Task: estimate the dielectric-dependent PBE0 result for gallium nitride covered by a-Hf$_{0.8}$In$_{0.2}$O$_{1.9}$ (remark: a learned potential made the glass).
Answer: theoretical insulator gap 4.984 eV

Task: estimate the dielectric-dependent PBE0 result for amorphous Sr0.8Zr0.2O1.2 on GaN (remark: a learned potential made the glass).
Answer: theoretical insulator gap 4.794 eV

Task: estimate the dielectric-dependent PBE0 result for gallium nitride covered by a-Ca$_{0.9}$Al$_{0.1}$O$_{0.9}$N$_{0.1}$ (remark: a learned potential made the glass).
Answer: theoretical insulator gap 3.378 eV

Q: What does dielectric-dependent PBE0 give for gallium nitride covered by a-NbScO$_{4}$ (remark: a learned potential made the glass)?
A: The theoretical insulator gap is 5.532 eV.

Q: What does dielectric-dependent PBE0 give for silicon covered by a-Y$_{0.8}$Zr$_{0.2}$O$_{1.6}$ (remark: a learned potential made the glass; this method failed its lab check)?
A: The theoretical insulator gap is 5.606 eV.

Q: What does dielectric-dependent PBE0 give for 4H-SiC covered by a-Tm$_{0.9}$Hf$_{0.1}$O$_{1.55}$ (remark: a learned potential made the glass; 4f levels left out)?
A: The theoretical insulator gap is 5.868 eV.

Q: What does dielectric-dependent PBE0 give for 4H-SiC covered by a-B$_{0.5}$Ti$_{0.5}$O$_{1.07}$N$_{0.46}$ (remark: a learned potential made the glass)?
A: The theoretical insulator gap is 4.067 eV.

Task: estimate the dielectric-dependent PBE0 result for germanium covered by a-P$_{0.7}$Si$_{0.3}$O$_{2.35}$ (remark: a learned potential made the glass; this method failed its lab check).
Answer: theoretical insulator gap 9.711 eV

Q: What does dielectric-dependent PBE0 give for silicon covered by a-Si$_{0.6}$Ti$_{0.4}$O$_{2}$ (remark: a learned potential made the glass; this method failed its lab check)?
A: The theoretical insulator gap is 7.066 eV.

Task: estimate the dielectric-dependent PBE0 result for amorphous Mg0.8Ta0.2O1.3 on SiGe3 (remark: a learned potential made the glass; this method failed its lab check).
Answer: theoretical insulator gap 6.138 eV

Task: estimate the dielectric-dependent PBE0 result for ML tungsten disulfide covered by a-Al$_{0.9}$Zn$_{0.1}$O$_{1.45}$ (remark: a learned potential made the glass; this method failed its lab check).
Answer: theoretical insulator gap 6.819 eV

Q: What does dielectric-dependent PBE0 give for amorphous CaO on monolayer MoS2 (remark: a learned potential made the glass; this method failed its lab check)?
A: The theoretical insulator gap is 4.768 eV.

Task: estimate the dielectric-dependent PBE0 result for amorphous Pr0.6Al0.4O1.5 on Si (remark: a learned potential made the glass; this method failed its lab check; 4f levels left out).
Answer: theoretical insulator gap 5.751 eV

Q: What does dielectric-dependent PBE0 give for 4H-SiC covered by a-Hf$_{0.9}$La$_{0.1}$O$_{1.95}$ (remark: a learned potential made the glass)?
A: The theoretical insulator gap is 6.077 eV.

Task: estimate the dielectric-dependent PBE0 result for SiGe$_{3}$ covered by a-Si$_{0.8}$Nb$_{0.2}$O$_{2.1}$ (remark: a learned potential made the glass; this method failed its lab check).
Answer: theoretical insulator gap 7.524 eV

Q: What does dielectric-dependent PBE0 give for gallium nitride covered by a-P$_{0.8}$La$_{0.2}$O$_{2.3}$ (remark: a learned potential made the glass)?
A: The theoretical insulator gap is 9.032 eV.

Task: estimate the dielectric-dependent PBE0 result for amorphous Mg0.7Dy0.3O1.15 on GaN (remark: a learned potential made the glass; 4f levels left out).
Answer: theoretical insulator gap 5.587 eV

Task: estimate the dielectric-dependent PBE0 result for amorphous Ta2Zr2O9 on 4H-SiC (remark: a learned potential made the glass).
Answer: theoretical insulator gap 5.555 eV

Q: What does dielectric-dependent PBE0 give for amorphous Si0.7Tm0.3O1.85 on GaN (remark: a learned potential made the glass; 4f levels left out)?
A: The theoretical insulator gap is 8.117 eV.

Q: What does dielectric-dependent PBE0 give for amorphous Sm0.9Sr0.1O0.88N0.38 on GaN (remark: a learned potential made the glass; 4f levels left out)?
A: The theoretical insulator gap is 3.139 eV.

Q: What does dielectric-dependent PBE0 give for amorphous Hf0.7Ga0.3O1.59N0.18 on GaN (remark: a learned potential made the glass)?
A: The theoretical insulator gap is 5.151 eV.

Q: What does dielectric-dependent PBE0 give for indium arsenide covered by a-SiO$_{2}$ (remark: a learned potential made the glass; this method failed its lab check)?
A: The theoretical insulator gap is 9.830 eV.

Task: estimate the dielectric-dependent PBE0 result for gallium nitride covered by a-B$_{0.8}$Ti$_{0.2}$O$_{1.16}$N$_{0.29}$ (remark: a learned potential made the glass).
Answer: theoretical insulator gap 5.921 eV

Task: estimate the dielectric-dependent PBE0 result for ML molybdenum ditelluride covered by a-Ca$_{0.6}$Al$_{0.4}$O$_{1.2}$ (remark: a learned potential made the glass; this method failed its lab check).
Answer: theoretical insulator gap 5.993 eV